HfZrTiPd<sub>2</sub>Ni<sub>2</sub>As<sub>4</sub> (Pm, monoclinic); r²SCAN; average distance between Zr and its 10 nearest neighbours 2.828 Å; average distance between Hf and its 10 nearest neighbours 2.815 Å